DFT results

[DFT (r2SCAN)] orthorhombic HfTa2NbO8 (Imm2), [010] axis strained uniaxially by -3%: unit-cell edge length a = 6.788 angstrom, lattice parameter b = 6.731 angstrom, c = 6.197 angstrom, theoretical density = 8.930 g/cm³, mean nearest-neighbor separation = 1.995 angstrom, minimum distance from Ta to its nearest neighbors = 1.923 angstrom
[DFT (PBEsol)] Pb5SiC2 (P3m1), +1.5% biaxial strain in the (0001) plane: unit-cell edge length a = 3.377 angstrom, c = 18.75 angstrom, theoretical density = 9.753 g/cm³, mean nearest-neighbor separation = 2.497 angstrom, minimum distance from C to its nearest neighbors = 1.439 angstrom, maximum distance from C to its first-shell neighbors = 1.439 angstrom